YInRh2O6 (Pmc21) by revTPSS -> theoretical density 7.48 g/cm3
Zr3TiPt2N (Fd-3m) by r2SCAN -> theoretical density 10.44 g/cm3, formation energy with respect to competing phases -12 meV atom⁻¹, cohesive energy per atom 6.74 eV/atom, D(E_F) 0.30 per eV per atom
Ni4Ga3Ge (Im-3m) by r2SCAN -> theoretical density 8.93 g/cm3, formation energy with respect to competing phases 99 meV atom⁻¹, cohesive energy per atom 4.15 eV/atom, D(E_F) 0.39 per eV per atom
Li2CdZnIn2As2P2 (Fmm2) by r2SCAN -> theoretical density 4.88 g/cm3, cohesive energy per atom 2.76 eV/atom
MgZr2N3 (C2/c) by r2SCAN -> theoretical density 5.95 g/cm3, formation energy with respect to competing phases 21 meV atom⁻¹, cohesive energy per atom 6.30 eV/atom, D(E_F) 0.22 per eV per atom
BiAsO3 (P21/c) by r²SCAN+D4 -> theoretical density 7.29 g/cm3, formation energy with respect to competing phases -46 meV atom⁻¹
MgB2O4 (R-3) by r2SCAN -> theoretical density 3.12 g/cm3, formation energy with respect to competing phases 99 meV atom⁻¹, cohesive energy per atom 6.30 eV/atom
InGaAl2Sb4 (I-4) by r²SCAN+rVV10 -> theoretical density 4.98 g/cm3, formation energy with respect to competing phases 7 meV atom⁻¹, cohesive energy per atom 3.26 eV/atom